Calculated properties

Formula & Space group & Case & Functional & Remark & Static permittivity \\
\hline
monoclinic Mg6SSe5 & C2/m & - & r²SCAN & - & 17 \\
LiIrSe2 & R-3m & - & r²SCAN & doubtful: two programs disagree under PBEsol & 39 \\
RbLi2YCl6 & R-3 & at 2 GPa & GGA-PBEsol & - & 7 \\
rhombohedral CCdN2 & R-3m & - & DFT-LDA & - & 11 \\